Computed values

We ran r2SCAN+rVV10 on the reaction Hf-O + NH3 → Hf-NH2 + H-O of one molecule with one Hf-O bond in amorphous-phase HfAl2O5 (one typical reaction site, bond length 2 Å, first shell of the attacked Hf: 7 O, of the leaving O: 1 Al and 2 Hf at 103° and 121° to the bond) (remark: not checked against measurements; a learned potential made the glass; the search is unsure in glasses with a metal) and found that its pre-reaction complex (PRC) formation energy from the free gas molecule and the empty glass host is 0.65 eV.

When the reaction Si-O + NH3 → Si-NH2 + H-O of one molecule with one Si-O bond in Si30B8O72 glass (a borosilicate with cation ratio B:Si = 4:15) (at one 1.63 Å bond picked for a low transition state and for a low product, with the attacked Si bonded to 4 O, and the leaving O to 1 B and 1 Si at an angle of 137° to the bond) is calculated with rev-vdW-DF2 on r2SCAN+rVV10 geometries (remark: not checked against measurements; the glass is a bond-switching model), the pre-reaction complex (PRC) formation energy from the free gas molecule and the empty glass host is -0.20 eV.

When the reaction Zn-O + H2S → Zn-SH + H-O of one molecule with one Zn-O bond in amorphous-phase InGaZnO4 (one 1.92-Å bond chosen as typical, the Zn under attack bonded to 4 O, the departing O to 1 Ga, 1 Zn and 1 In at 110° and 113° to that bond) is calculated with PBE0-D3(BJ) on r2SCAN+rVV10 geometries (remark: not checked against measurements; a learned potential made the glass; other bonds change too; the search is unsure in glasses with a metal), the pre-reaction complex (PRC) formation energy from the free gas molecule and the empty glass host is 3.70 eV.

When the reaction Na-O + NH3 → Na-NH2 + H-O of one molecule with one Na-O bond in amorphous-phase Na2Si2O5 (one representative site: d(Na–O) = 2.24 Å, attacked Na neighbors 5 O, leaving O neighbors 1 Si + 3 Na, ∠Na–O–X = 86°, 116°, 120° from this bond) is calculated with r2SCAN+rVV10 (remark: not checked against measurements; a learned potential made the glass; other bonds change too; the search is unsure in glasses with a metal; includes a lasting rearrangement of the glass), the pre-reaction complex (PRC) formation energy from the free gas molecule and the empty glass host is 0.06 eV.

When the reaction Si-O + NH3 → Si-NH2 + H-O of one molecule with one Si-O bond in densified a-SiO2 (a single typical 1.61 Å bond between the attacked Si (bound to 4 O) and the leaving O (bound to 2 Si, bond angle 148°)) is calculated with PBE0-D3(BJ) on r2SCAN+rVV10 geometries (remark: not checked against measurements; the glass is a bond-switching model), the pre-reaction complex (PRC) formation energy from the free gas molecule and the empty glass host is -0.10 eV.

When the reaction Si-O + NH3 → Si-NH2 + H-O of one molecule with one Si-O bond in amorphous-phase La2Si2O7 (for one 1.62 Å Si–O bond chosen for a low-energy transition state, attacked Si bonded to 4 O, leaving O bonded to 1 Si and 2 La at 85° and 125° to that bond) is calculated with PBE0-D3(BJ) on r2SCAN+rVV10 geometries (remark: not checked against measurements; a learned potential made the glass; other bonds change too; the search is unsure in glasses with a metal), the pre-reaction complex (PRC) formation energy from the free gas molecule and the empty glass host is -1.13 eV.

We ran rev-vdW-DF2 on r2SCAN+rVV10 geometries on the reaction Zn-O + H2O → Zn-OH + H-O of one molecule with one Zn-O bond in amorphous-phase ZnSnO3 (one representative site: d(Zn–O) = 2.06 Å, attacked Zn neighbors 5 O, leaving O neighbors 2 Sn + 2 Zn, ∠Zn–O–X = 104°, 109°, 110° from this bond) (remark: not checked against measurements; a learned potential made the glass; other bonds change too; the search is unsure in glasses with a metal; the energy may include a settling of the glass) and found that its pre-reaction complex (PRC) formation energy from the free gas molecule and the empty glass host is 1.23 eV.

We ran r2SCAN+rVV10 on the reaction Si-O + H2S → Si-SH + H-O of one molecule with one Si-O bond in phosphosilicate glass (PSG) with P:Si = 1:8 (Si32P4O74 model) (one bond selected for low ETS, r = 1.62 Å, CN(attacked Si) = 4 O, CN(leaving O) = 2 Si, θ(Si–O–Si) = 132°) (remark: not checked against measurements; the glass is a bond-switching model) and found that its pre-reaction complex (PRC) formation energy from the free gas molecule and the empty glass host is -0.22 eV.

When the reaction Si-C + H2S → Si-SH + H-C of one molecule with one Si-C bond in amorphous SiOCN with 11% H (modelled as Si40O40N18C10H14) (at one 1.88 Å bond picked as typical, with the attacked Si bonded to 2 O, 1 N and 1 C, and the leaving C to 4 Si at angles of 105°, 111° and 122° to the bond) is calculated with r2SCAN on r2SCAN+rVV10 geometries (remark: not checked against measurements; the glass is a bond-switching model), the pre-reaction complex (PRC) formation energy from the free gas molecule and the empty glass host is -0.10 eV.

We ran rev-vdW-DF2 on r2SCAN+rVV10 geometries on the reaction Sr-O + NH3 → Sr-NH2 + H-O of one molecule with one Sr-O bond in amorphous-phase SrTiO3 (one site picked for a low TS, d(Sr–O) = 2.54 Å, CN(attacked Sr) = 6 O, CN(leaving O) = 1 Ti + 3 Sr, angles to the bond at O = 98°, 109°, 133°) (remark: not checked against measurements; a learned potential made the glass; other bonds change too; the search is unsure in glasses with a metal) and found that its pre-reaction complex (PRC) formation energy from the free gas molecule and the empty glass host is -0.19 eV.

We ran r2SCAN on r2SCAN+rVV10 geometries on the reaction Ge-Ge + H2S → Ge-SH + H-Ge of one molecule with one Ge-Ge bond in amorphous GeSe (at one 2.5 Å bond picked for a low product and as typical, with the attacked Ge bonded to 3 Se and 1 Ge, and the leaving Ge to 4 Ge at angles of 82°, 107° and 112° to the bond) (remark: not checked against measurements; a learned potential made the glass) and found that its pre-reaction complex (PRC) formation energy from the free gas molecule and the empty glass host is 1.30 eV.

We ran r2SCAN+rVV10 on the reaction Si-N + HCl → Si-Cl + H-N of one molecule with one Si-N bond in amorphous-phase Si4O5N2 (one site chosen for a low-lying product: 1.84 Å bond, attacked Si with 3 O and 1 N neighbors, leaving N with 3 Si neighbors, angles to the bond 110° and 142°) (remark: not checked against measurements; a learned potential made the glass) and found that its pre-reaction complex (PRC) formation energy from the free gas molecule and the empty glass host is 1.59 eV.

When the reaction Si-O + H2O → Si-OH + H-O of one molecule with one Si-O bond in amorphous-phase TiSi2O6 (a single typical 1.61 Å bond between the attacked Si (bound to 4 O) and the leaving O (bound to 2 Si, bond angle 155°)) is calculated with PBE0-D3(BJ) on r2SCAN+rVV10 geometries (remark: not checked against measurements; a learned potential made the glass; other bonds change too; the search is unsure in glasses with a metal), the pre-reaction complex (PRC) formation energy from the free gas molecule and the empty glass host is -0.47 eV.

When the reaction Zr-O + NH3 → Zr-NH2 + H-O of one molecule with one Zr-O bond in amorphous-phase ZrSiO4 (representative scissile bond of 1.99 Å, attacked Zr center 6-fold coordinated by O, departing O 3-fold by Zr, angled 107° and 119° from that bond) is calculated with PBE0-D3(BJ) on r2SCAN+rVV10 geometries (remark: not checked against measurements; a learned potential made the glass; other bonds change too; the search is unsure in glasses with a metal), the pre-reaction complex (PRC) formation energy from the free gas molecule and the empty glass host is 0.13 eV.

We ran PBE0-D3(BJ) on r2SCAN+rVV10 geometries on the reaction B-N + H2S → B-SH + H-N of one molecule with one B-N bond in non-crystalline sp² BN (representative scissile bond of 1.51 Å, attacked B center 3-fold coordinated by N, departing N 3-fold by B, angled 102° and 125° from that bond) (remark: not checked against measurements; the glass is a bond-switching model) and found that its pre-reaction complex (PRC) formation energy from the free gas molecule and the empty glass host is -0.20 eV.

We ran PBE0-D3(BJ) on r2SCAN+rVV10 geometries on the reaction Si-O + CH3OH → Si-OCH3 + H-O of one molecule with one Si-O bond in amorphous-phase HfSiO4 (for one 1.62 Å Si–O bond chosen for a low-energy transition state, attacked Si bonded to 4 O, leaving O bonded to 1 Si and 2 Hf at 93° and 171° to that bond) (remark: not checked against measurements; a learned potential made the glass; other bonds change too; the search is unsure in glasses with a metal) and found that its pre-reaction complex (PRC) formation energy from the free gas molecule and the empty glass host is -0.69 eV.